- Al(CH3)2Cl adsorbed on Al/Ni-terminated NiAl(110) precovered with 3.7 (Cp) per nm², 1.64 nm² cell: rev-vdW-DF2 longest Al-C bond length in the adsorbate 1.97 Å, intra-adsorbate Al–Cl bond length 2.17 Å